Calculated properties

[r²SCAN+rVV10] Cu2InGaTe4 (I-42m): mean Bader basin volume V_Bader of Cu = 17.0 Å3, mean Bader basin volume V_Bader of In = 24.3 Å3, mean Bader basin volume V_Bader of Ga = 18.4 Å3, mean Bader basin volume V_Bader of Te = 37.5 Å3
[r2SCAN] Ba2CaPt4In3 (P-4m2): mean Bader basin volume V_Bader of Ba = 27.0 Å3, mean Bader basin volume V_Bader of Ca = 14.0 Å3, mean Bader basin volume V_Bader of Pt = 30.3 Å3, mean Bader basin volume V_Bader of In = 21.5 Å3
[r²SCAN+rVV10] Y4NiTe2Se (P2/m): mean Bader basin volume V_Bader of Y = 16.8 Å3, mean Bader basin volume V_Bader of Ni = 30.7 Å3, mean Bader basin volume V_Bader of Te = 39.8 Å3, mean Bader basin volume V_Bader of Se = 31.8 Å3
[r²SCAN+rVV10] Cs2LiInP2 (Ibam): mean Bader basin volume V_Bader of Cs = 37.1 Å3, mean Bader basin volume V_Bader of Li = 4.1 Å3, mean Bader basin volume V_Bader of In = 19.9 Å3, mean Bader basin volume V_Bader of P = 37.0 Å3
[r2SCAN] PdCu4Zn (C2/m): mean Bader basin volume V_Bader of Pd = 15.9 Å3, mean Bader basin volume V_Bader of Cu = 11.7 Å3, mean Bader basin volume V_Bader of Zn = 11.5 Å3
[r2SCAN] Gd2ZnO4 (C2/m): mean Bader basin volume V_Bader of Gd = 14.5 Å3, mean Bader basin volume V_Bader of Zn = 13.6 Å3, mean Bader basin volume V_Bader of O = 14.8 Å3
[r²SCAN+U] Pu2Cl3F (C2/m): mean Bader basin volume V_Bader of Pu = 23.8 Å3, mean Bader basin volume V_Bader of Cl = 30.9 Å3, mean Bader basin volume V_Bader of F = 13.0 Å3
[r²SCAN+rVV10] Ba8PdPt3 (R-3m): mean Bader basin volume V_Bader of Ba = 44.9 Å3, mean Bader basin volume V_Bader of Pd = 43.0 Å3, mean Bader basin volume V_Bader of Pt = 43.8 Å3
[r2SCAN] Y4InSnO (Cmcm): mean Bader basin volume V_Bader of Y = 18.0 Å3, mean Bader basin volume V_Bader of In = 44.4 Å3, mean Bader basin volume V_Bader of Sn = 45.7 Å3, mean Bader basin volume V_Bader of O = 13.6 Å3
[r²SCAN+U] K3CdNi2F9 (P-3m1): mean Bader basin volume V_Bader of K = 18.5 Å3, mean Bader basin volume V_Bader of Cd = 13.3 Å3, mean Bader basin volume V_Bader of Ni = 8.6 Å3, mean Bader basin volume V_Bader of F = 14.0 Å3
[r2SCAN] CsLiCeO3 (Cmcm): mean Bader basin volume V_Bader of Cs = 34.2 Å3, mean Bader basin volume V_Bader of Li = 2.9 Å3, mean Bader basin volume V_Bader of Ce = 16.5 Å3, mean Bader basin volume V_Bader of O = 17.2 Å3
[r²SCAN+U+rVV10] Rb2VI5Br (Fmm2): mean Bader basin volume V_Bader of Rb = 29.6 Å3, mean Bader basin volume V_Bader of V = 11.0 Å3, mean Bader basin volume V_Bader of I = 46.1 Å3, mean Bader basin volume V_Bader of Br = 37.6 Å3
[r²SCAN+rVV10] CsNaThTe3 (P21/m): mean Bader basin volume V_Bader of Cs = 41.9 Å3, mean Bader basin volume V_Bader of Na = 10.2 Å3, mean Bader basin volume V_Bader of Th = 24.6 Å3, mean Bader basin volume V_Bader of Te = 54.2 Å3
[r2SCAN] KTa3O6(TeO3)2 (Pbcm): mean Bader basin volume V_Bader of K = 20.1 Å3, mean Bader basin volume V_Bader of Ta = 9.1 Å3, mean Bader basin volume V_Bader of Te = 17.8 Å3, mean Bader basin volume V_Bader of O = 14.7 Å3
[r2SCAN] Ba3Sn13 (Amm2): mean Bader basin volume V_Bader of Ba = 28.7 Å3, mean Bader basin volume V_Bader of Sn = 32.6 Å3
[r2SCAN] ScHfSnC (P-3m1): mean Bader basin volume V_Bader of Sc = 10.8 Å3, mean Bader basin volume V_Bader of Hf = 13.8 Å3, mean Bader basin volume V_Bader of Sn = 30.1 Å3, mean Bader basin volume V_Bader of C = 16.2 Å3
[r2SCAN] ordered W0.5Mo0.5Ge2 (P4/mmm): mean Bader basin volume V_Bader of W = 15.8 Å3, mean Bader basin volume V_Bader of Mo = 15.1 Å3, mean Bader basin volume V_Bader of Ge = 14.8 Å3
[r2SCAN] CaNi4Ga4 (P42/nmc): mean Bader basin volume V_Bader of Ca = 13.2 Å3, mean Bader basin volume V_Bader of Ni = 14.4 Å3, mean Bader basin volume V_Bader of Ga = 15.3 Å3
[r2SCAN] YPt2Ag (P4/mmm): mean Bader basin volume V_Bader of Y = 12.8 Å3, mean Bader basin volume V_Bader of Pt = 21.0 Å3, mean Bader basin volume V_Bader of Ag = 16.6 Å3
[r2SCAN] Mg4SnSb (P4/mmm): mean Bader basin volume V_Bader of Mg = 8.8 Å3, mean Bader basin volume V_Bader of Sn = 62.3 Å3, mean Bader basin volume V_Bader of Sb = 59.6 Å3
[r²SCAN+rVV10] C6H7AgN2O2S (P21/c): mean Bader basin volume V_Bader of Ag = 21.4 Å3, mean Bader basin volume V_Bader of C = 9.8 Å3, mean Bader basin volume V_Bader of O = 17.9 Å3, mean Bader basin volume V_Bader of N = 12.8 Å3, mean Bader basin volume V_Bader of H = 6.0 Å3, mean Bader basin volume V_Bader of S = 5.5 Å3
[r2SCAN] PbUO2(SeO3)2 (Pmc21): mean Bader basin volume V_Bader of Pb = 23.6 Å3, mean Bader basin volume V_Bader of U = 14.5 Å3, mean Bader basin volume V_Bader of Se = 17.2 Å3, mean Bader basin volume V_Bader of O = 16.2 Å3
[r2SCAN] Nb2CoPd (P4/mmm): mean Bader basin volume V_Bader of Nb = 14.4 Å3, mean Bader basin volume V_Bader of Co = 14.0 Å3, mean Bader basin volume V_Bader of Pd = 18.1 Å3
[r2SCAN] La2Rh4ZnSi3 (P-4m2): mean Bader basin volume V_Bader of La = 20.1 Å3, mean Bader basin volume V_Bader of Rh = 20.2 Å3, mean Bader basin volume V_Bader of Zn = 13.0 Å3, mean Bader basin volume V_Bader of Si = 14.4 Å3